Calculated properties

According to DFT-LDA, wurtzite AlN with Mg on 25% of the cation sites and Ta on 12.5% of the cation sites ((0001) film at 0% biaxial strain, one quasi-random Al30Mg12Ta6N48 cell) (remark: not checked against measurements) has a lattice constant a of 3.201 Å and a lattice constant c of 5.002 Å.
At the r2SCAN-D4//PBE0-D3(BJ) level, the gas-phase reaction Te(NHtBu)2 → Te(NH2)(NHtBu) + Me2C=CH2 (remark: not checked against measurements) shows a reaction enthalpy at 298 K of 68.9 kJ/mol.
At the r2SCAN + Boltzmann transport with electron-phonon scattering level, L21 Ni₂ZnGe (remark: this method missed its lab check on Hall coefficients for a constant mean free path) shows an ordinary weak-field Hall coefficient at 295 K (negative if electron-like) of 0.961 ×10⁻¹⁰ m³/C and a phonon-limited Hall mobility at 295 K of 6.8 cm²/(V s).
At the rev-vdW-DF2 level, the reaction Ni(acac)2* → Ni(CH3C(O)CHC(CH2)O)(acac)* + H* on Ni/Si-terminated NiSi(111) precovered with 2.6 Si per nm² (1.54 nm² cell, acac: acetylacetonate) (remark: this method missed its lab check on clean surfaces' barriers; it binds differently on the clean surface) shows an energy of the transition state less that on the clean surface, both relative to the gas of 1.52 eV.
According to hybrid DFT (HSE06), a Feᵢ center in zinc blende SiGe (an ordered alloy, charge 0, spin 1, about Td symmetry, nucleus: Si with 4 Ge at 2.39 to 2.40 Å, 4.61 Å from the atom with the most spin, mean of 12 alike) (remark: the isotropic part lacks core polarization) has a principal ²⁹Si hyperfine value (smallest in size) of -2.11 MHz, a principal ²⁹Si hyperfine value (middle in size) of -2.25 MHz and a principal ²⁹Si hyperfine value (largest in size) of -3.37 MHz.
At the scalar-relativistic LDA level, an isolated pair of neutral Rh and Hf atoms (lowest electronic state found, classical scattering by the repulsive part of the potential, by centre-of-mass energy) (remark: not checked against measurements) shows a momentum-transfer cross section (at 100 eV) of 4.60 Å², a momentum-transfer cross section (at 300 eV) of 3.16 Å², a momentum-transfer cross section (at 1000 eV) of 1.90 Å² and a momentum-transfer cross section (at 3000 eV) of 1.08 Å².
At the HISS level, an O vacancy with added Cl near the interface of orthorhombic Hf0.5Zr0.5O2(100) on amorphous SiO2 (depth into orthorhombic Hf₀.₅Zr₀.₅O₂ from interface 1: 0.3 Å) (remark: one site in one model; not checked against measurements) shows a binding energy (positive if bound) relative to a free Cl atom (Fermi level at the VBM of orthorhombic Hf0.5Zr0.5O2) of 1.50 eV.
At the r2SCAN+rVV10 level, the reaction BuSH → SBu* + H* (by S-H scission, with the H going to the surface's O; BuSH = butanethiol) on (2×2)-O/Ru(0001) with 1/4 ML of O at hcp sites (simulation cell cross-section 1.01 nm²) (remark: not checked against measurements) shows a reaction energy (from the separated reactants to the adsorbed products, with the surface annealed) of -2.24 eV.
At the PBEsol ΔSCF on r2SCAN+rVV10 geometries level, an N atom (bonded to H and 2 C, and to Ru of the surface) of intact adsorbed HNMe2 on bare RuAl (110) substrate (1.00 nm⁻² coverage) (remark: its lab check passed, but had no case like this) shows a core-level N 1s binding energy (from the Fermi level, calibrated to one measured line) of 400.14 eV.
According to transition-state theory on ωB97M-V//r2SCAN+rVV10, the ligand transfer O* + NbF5 → O-NbF4* + F*, which hands F to a top Mo atom (originally bonded to 6 O) on clean (010) facet of α-MoO₃ (1.29 nm^2 surface supercell) (remark: not checked against measurements; a higher saddle may lie on the way; a lower path may exist; the slab may be too thin) has a log10 of the rate of crossing the barrier in s⁻¹ (from the gas at 1 Torr, per free site, 150 °C) of -7.1, a log10 of the rate of crossing the barrier in s⁻¹ (from the gas at 1 Torr, per free site, 250 °C) of -5.8, a log10 of the rate of crossing the barrier in s⁻¹ (from the gas at 1 Torr, per free site, 350 °C) of -4.8, a log10 of the rate constant of crossing the barrier in s⁻¹ (from the adsorbed state, 150 °C) of -2.3, a log10 of the rate constant of crossing the barrier in s⁻¹ (from the adsorbed state, 250 °C) of 0.4 and a log10 of the rate constant of crossing the barrier in s⁻¹ (from the adsorbed state, 350 °C) of 2.2.
According to binary-encounter-Bethe (BEB) theory on Hartree-Fock orbitals with an ωB97M-V threshold, gaseous WCp(CO)2(NO) (name: dicarbonyl(cyclopentadienyl)(nitrosyl)tungsten) (remark: not checked against measurements; Hartree-Fock's electronic state may differ from DFT's) has an electron-impact ionization rate coefficient (Maxwellian electrons, kT = 2 eV) of 1.1e-15 m³/s, an electron-impact ionization rate coefficient (Maxwellian electrons, kT = 3 eV) of 6.4e-15 m³/s, an electron-impact ionization rate coefficient (Maxwellian electrons, kT = 5 eV) of 3.3e-14 m³/s and an electron-impact ionization rate coefficient (Maxwellian electrons, kT = 10 eV) of 1.6e-13 m³/s.
At the a mean-field microkinetic model on r2SCAN+rVV10//rev-vdW-DF2 (worse than guessing on published processes) level, thermal ALD of CoSi on the cobalt/silicon-terminated (100) face of CoSi with Co(acac)2 in the first half-cycle and SiH₃Cl in the second (doses: 10 Pa for 2 s then 100 Pa for 10 s, with 5 s purges, acac: acetylacetonate) (remark: this model missed its lab check; growth from the precursor alone may be false; the model has no sink for the precursor's carbon, so any that stays limits growth; some by-products' volatility is assumed; the precursor may be bound too weakly, as this method favours another spin; the slab's lower magnetic state isn't used; no growth of CoSi, with solid SiO2 favoured; that may be false, as this functional puts deposition too far uphill) shows a net Co growth per cycle (100 °C) of 0.00 atoms/nm², a net Si growth per cycle (100 °C) of 0.00 atoms/nm², a net Co growth per cycle (300 °C) of 0.00 atoms/nm², a net Si growth per cycle (300 °C) of 0.00 atoms/nm², a net Co growth per cycle (400 °C) of 0.00 atoms/nm² and a net Si growth per cycle (400 °C) of 0.00 atoms/nm².